Simulation summary

amorphous InGaZnO4 of low density (4.75 g/cm³), O atom (of those within 4 Å) whose 1s level changes most at an O vacancy holding two H (charge 0) | r2SCAN ΔSCF (remark: not checked against measurements; a learned potential made the glass) | core-level O 1s binding-energy shift (relative to its element's mean in the defect-free film, mean over 8 sites): -0.06 eV | core-level O 1s binding-energy shift (relative to its element's mean in the defect-free film, lowest of 8 sites): -0.56 eV | core-level O 1s binding-energy shift (relative to its element's mean in the defect-free film, highest of 8 sites): 0.62 eV | scatter (1σ) of the core-level O 1s binding-energy shift (over 8 sites): 0.36 eV
amorphous SiO2 with 4.1 OH per nm², reaction Ru(tmm)(CO)3 → Ru(tmm)(CO)2* + CO (Ru(tmm)(CO)3 = tricarbonyl(trimethylenemethane)ruthenium) at a full inhibitor layer of 2,2,6,6-tetramethyl-3,5-heptanedione (enol) (bound by Hthd + OH* → C11H19O2* + H2O; 1.4 per nm²), 1.45 nm² cell | rev-vdW-DF2//r2SCAN+rVV10 (remark: not checked against measurements; one patch of a glass that a learned potential made; the reference layer relaxed to a lower form; the separated products may be too high; the slab has a lower form) | reaction energy (from the separated reactants to the separated products): 1.58 eV